DFT results

With DFT (PBEsol), we obtain for K2Cu in P6/mmm (remark: without LO-TO splitting) a highest optical phonon frequency at Γ of 133 cm^-1.

With r2SCAN meta-GGA, we obtain for ZnMn2CrO6 in #146 a maximum local spin moment of 3.407 μB.

With r2SCAN+D3(BJ), we obtain for La2SbBr2 in #164 a heat of formation of -2.00 eV per atom.

Calculations on anti-CdI2-type Ta2C (+3% equibiaxial strain in (11-20)) with HSE06 hybrid DFT yield a theoretical band gap Eg of 0.00 eV. Experiment gives unstrained Ta2C (P-3m1) a band gap of 0 eV (a metal, no gap).

Calculations on CsHgAlF6 in #149 with r2SCAN meta-GGA yield a heat of formation of -2.95 eV per atom.

Calculations on Li2SrGeS3Se in #8 (fixed Li2BaGeS3Se cell) with DFT (PBEsol) yield a harmonic mean of the directional hole effective masses of 0.815 mₑ.

Calculations on Pb3HgS4 in #123 with PET-MAD-S 1.6 (machine-learned potential) yield an average volume per atom of 25.5 Å³ per atom.

Calculations on HfZr2Pt4Bi4 in I-42m with HLE17 yield a theoretical band gap Eg of 0.18 eV.